Computed values

## gas-phase DEA channel WOCl4(AsH3) + e⁻ → WOCl4⁻ + AsH3
ωB97M-V//ωB97X-D3(BJ) results
remark: not checked against measurements; far from the other functionals
0 K thermochemical limit for the reaction: -3.53 eV

## InGaZnO4 in the amorphous state, O atom (bonded to 1 In, 1 Ga and 2 Zn; 3.69 Å from the defect) at an O vacancy holding two H (charge +2; as one H on metal and a hydroxyl; the missing O was bonded to 2 In and 1 Ga; nearest metals Ga at 1.8 Å, In at 2.1 Å, In at 3.0 Å, Ga at 3.7 Å and Ga at 3.7 Å)
HSE06 on r²SCAN geometries results
remark: such values missed their lab check; a learned potential made the glass
C_Q (e²qQ/h) of ¹⁷O: -1.76 MHz

## organosilicate glass (SiCOH) with one methyl group to each Si (modelled as Si22C22O33H66), reaction Si-CH3 + H2 → Si-H + CH4 of one molecule with one Si-CH3 bond, at one 1.85 Å bond picked as typical, with the attacked Si bonded to 3 O and 1 C, and the leaving C to 3 H and 1 Si at angles of 110°, 111° and 112° to the bond
r²SCAN+rVV10 results
remark: this method missed its lab check on reaction energies; the glass is a bond-switching model
reaction energy ΔE (from the isolated molecule and bare glass, byproduct released as gas, negative if favorable): -0.05 eV

## oxygen vacancy near the a-Al2O3/a-SiO2 interface, 0.5 Å into the amorphous SiO2 from interface 1, total charge +1, reaction: H in the O vacancy → the vacancy + H on a nearby anion
HISS + transition-state theory with a kT/h prefactor results
remark: one path at one site in one model; more than one step, with one saddle converged; the products have a lower arrangement; not checked against measurements
log10(k_rev/s⁻¹) with zero-point energy correction at 125 °C: 8.8
log10(k_rev/s⁻¹) with zero-point energy correction at 400 °C: 10.7

## zinc-blende BP, Zr_{B} center, 1E20 defects/cm3 of charge +1, Zr relaxes away from the ideal site, no phonon scattering by carriers, single-mode RTA, 300 K
HSE06 (partly with r²SCAN force constants) + T-matrix and Boltzmann transport results
remark: the same calculation in r2SCAN missed its lab check on dopants that give free carriers; from a small supercell, whose images affect the defect strongly
phonon frequency f_50 at 50% of the accumulated κph: 2.7 THz
Λph at 50% cumulative κph: 610 nm

## O-covered Mo(110) (0.50 ML, threefold sites, 2×1), surface Mo atom (bonded to H, O and 10 Mo, and to C of the adsorbate; 1.0 Å below the adsorbate-free surface's top heavy atom) beside intact adsorbed GaMe3, at a coverage of 0.89/nm²
r²SCAN on r²SCAN+rVV10 geometries results
remark: at best metastable, as a reacted form is lower
ground-state QTAIM charge of Mo: 0.52 e
Q_Bader of Mo (final state, incl. core-hole charge): 0.08 e

## 4H-CSi, F_{C} center, 4H polytype, hexagonal (h) C site, neutral, 1 unpaired electron, F relaxed off the site
r²SCAN results
F off-site displacement Δr: 0.76 angstrom

## interstitial Ag in a-Si:H with 10 at.% H, energetically preferred site of each cell, arithmetic mean over cells
DD-PBE0 on r²SCAN geometries results
remark: not checked against measurements; a learned potential made the glass
trap level Et − Ev (1+/1-): 0.71 eV

## reaction cyclo[C(CH3)(SiH3)CHCHCHCH]* → (MeCp)* + SiH3* on Sc/Si-terminated ScSi(010) (axes c < a < b)
RPBE//rev-vdW-DF2 results
remark: not checked against measurements; the program warned about an electronic state
reaction energy relative to isolated adsorbed species, without coadsorbate interactions: -1.37 eV

## AsB (F-43m), intrinsic-type stacking fault on the (111) plane
HSE06 on r²SCAN geometries results
planar fault energy: 54.0 mJ/m²

## the reaction Al(CH3)I* → Al(CH3)* + I* on Al/Sc-terminated Al3Sc(111)
harmonic transition-state theory on r²SCAN+rVV10//rev-vdW-DF2 results
remark: the same calculation in rev-vdW-DF2 missed its lab check on barriers
log10 of the forward rate coefficient in s⁻¹ at 200 °C: 12.1
log10 of the forward rate coefficient in s⁻¹ at 300 °C: 12.2
log10 of the forward rate coefficient in s⁻¹ at 400 °C: 12.2
log10 of the reverse rate coefficient in s⁻¹ per surface site at 300 °C, for unit coverages of the reacting species: 10.1

## zinc-blende GeSi (F-43m), F_{i} center, an ordered alloy, charge 0, spin 1/2, about Cs symmetry, nucleus: Ge with 4 Si at 2.38 to 2.41 Å, 3.27 Å from the atom with the most spin, mean of 2 alike
DD-PBE0 on HSE06 geometries results
remark: this charge is never the stable one
site spin magnetisation (Voronoi-cell integration): 0.016 electrons

## a-InGaZnO (In:Ga:Zn = 1:1:4), In atom (bonded to 6 O; 3.87 Å from the defect) at an O vacancy (charge 0; the missing O was bonded to 1 In, 1 Ga and 1 Zn; nearest metals In at 1.1 Å, Zn at 1.8 Å, Ga at 2.9 Å, Zn at 3.1 Å and Zn at 3.3 Å)
r²SCAN results
remark: such values missed their lab check, which had only other elements; a learned potential made the glass
C_Q (e²qQ/h) of ¹¹⁵In: 138 MHz
asymmetry parameter of the nuclear quadrupole interaction: 0.85

## the gas-phase dissociative ionization e⁻ + CFCl2Br → CFCl2 + Br⁺ + 2 e⁻
PBE0-D3(BJ)//ωB97X-D3(BJ) results
0 K thermochemical limit for the reaction: 14.17 eV

## pristine (010) facet of Pnma NiSi (smallest lattice constant b), surface Si atom (bonded to 4 Ni and Si, and to Cl of the adsorbate; 0.1 Å above the adsorbate-free surface's top heavy atom) beside reacted HCl (split into Cl (on Si) and H (on Si)), at a coverage of 0.89/nm²
r²SCAN on r²SCAN+rVV10 geometries results
remark: the thin slab distorts; the surface is metastable, as it has a lower form; other products may be lower
ground-state QTAIM charge of Si: 0.89 e
Q_Bader of Si (final state, incl. core-hole charge): 0.11 e

## Mg-substituted Pbca HfO2 (antipolar orthorhombic), Mg/(all cations) = 3.12%, compensating O vacancy site fraction = 1.56%, +1% biaxial strain relative to the polar phase's (111) plane, lowest-energy orientation for this phase, one Hf31MgO63 SQS cell
GGA-PBEsol results
remark: not checked against measurements
minimum pseudocubic lattice parameter: 5.024 angstrom
intermediate pseudocubic lattice constant: 5.071 angstrom
longest pseudocubic lattice parameter: 5.245 angstrom

## S incorporated on the Si sublattice where Si-terminated CoSi2(111) meets Ta-terminated WC-type TaN(0001) in a coincidence lattice, one solute per 0.86 nm² of interface, lattice-matched at 7:12 surface cells with a 10.9° twist, mismatch strain of -2.2% and -2.2% taken up by TaN
r²SCAN results
remark: not checked against measurements; an idealized interface, with no sites tried inside the TaN; the conductor would break within itself first
E_seg at the TaN fracture surface vs. a bulk CoSi2 substitutional site (negative = bound): -3.25 eV

## amorphous SiO2 surface bearing 4.1 OH groups per nm², tricarbonyl(1,3-cyclohexadiene)ruthenium adsorbed, lateral cell area: 1.45 nm²
r²SCAN+rVV10 results
remark: not checked against measurements; one patch of a glass that a learned potential made; the slab has a lower form
molecular adsorption energy, E(surface + molecule) − E(surface) − E(molecule): -0.96 eV

## gas-phase reaction Si(CH3)3(OC(CH3)(CHC(CH3)(O))) → Si(CH2)(CH3)(OC(CH3)(CHC(CH3)(O))) + CH4
ωB97M(2)//PBE0-D3(BJ) results
remark: not checked against measurements
enthalpy change for the reaction at 298 K: 138.5 kJ/mol

## w-GaN:Sc with Sc at 8.33% of cation sites, (0001) film, equibiaxial strain 0%, one SQS realization (Ga44Sc4N48), single polarization domain
r²SCAN results
remark: not checked against measurements
elastic constant C11: 336 GPa
elastic constant C12: 134 GPa
elastic constant C13: 105 GPa
elastic constant C33: 350 GPa
elastic constant C44: 91 GPa

## reaction Rh(acac)(CO)2* → Rh(acac)(CO)* + CO* on Rh(111) precovered with 1.3 acac per nm², 1.57 nm² cell, acac: acetylacetonate
harmonic transition-state theory on rev-vdW-DF2 results
remark: this method missed its lab check on clean surfaces' barriers; may be too fast, as any rise to the separated fragments isn't counted
log10 of the forward rate coefficient in s⁻¹ at 200 °C: 8.6
log10 of the forward rate coefficient in s⁻¹ at 300 °C: 9.5
log10 of the forward rate coefficient in s⁻¹ at 400 °C: 10.1
log10 γ (reaction probability per gas-phase collision with the surface, no blocking by the layer, 300 °C): 0.0

## AlH(CH3)2(a) → AlH(CH3)(a) + CH3(a), θ-CuAl2(001), Al termination
r²SCAN+rVV10//rev-vdW-DF2 results
remark: the same calculation in rev-vdW-DF2 missed its lab check
Ea from the adsorbed reactant: 0.10 eV
energy of the activated complex relative to the reactant in the gas phase: -1.61 eV

## c-Si, C_{Si}-As_{Si} pair, -1 charge state, C_3v configuration
r²SCAN results
average C–Si bond length (3 bonds of the defect C, 64-site supercell, single k-point): 1.877 angstrom
total magnetic moment (spin contribution): 0 Bohr magnetons

## the reaction SiBr3I* → SiBr2I* + Br* on Si-terminated tetragonal MoSi2(112)
RPBE//rev-vdW-DF2 results
remark: the top lies below the separated reactants or products
energy of the activated complex relative to the reactant in the gas phase: 0.17 eV